First-principles data

We ran MGGAC on a (101̄0)-oriented surface of Al₃In₂RhY₃ (space group #189) (film thickness 6.2 Å) (remark: doubtful) and found that its DOS within ~0.2 eV of E_F is 0.803 states/eV per atom.
When AlAuCa (space group #129) is calculated with PBEsol, the DOS within ~0.2 eV of E_F is 0.513 states/eV per atom.
When the (100) surface of TaRuCu2 (space group I4/mmm) (9.1 Å film) is calculated with LDA, the DOS within ~0.2 eV of E_F is 0.588 states/eV per atom.
We ran r2SCAN on a (1 1 0)-oriented surface of MoNbTaW (space group #99) (film thickness 9.0 Å) and found that its DOS within ~0.2 eV of E_F is 0.850 states/eV per atom.
We ran PBEsol on the (10-11) surface of Au4In2Sb (space group R-3m) (6.2 Å film) (remark: doubtful) and found that its DOS within ~0.2 eV of E_F is 0.306 states/eV per atom.
When an isolated sheet of IrNiSe₄ (space group #12) (1 monolayer) is calculated with HSE06+D3(BJ), the DOS within ~0.2 eV of E_F is 0.233 states/eV per atom.
When a (1 1 1)-oriented surface of GaRh₃ (space group #221) (film thickness 6.6 Å) is calculated with HSE12s, the DOS within ~0.2 eV of E_F is 0.554 states/eV per atom.
When a (100) film of Ta4W (about 7 Å thick ({210} on the underlying cubic axes), with Mo for the outermost Ta) is calculated with PBEsol, the DOS within ~0.2 eV of E_F is 0.965 states/eV per atom.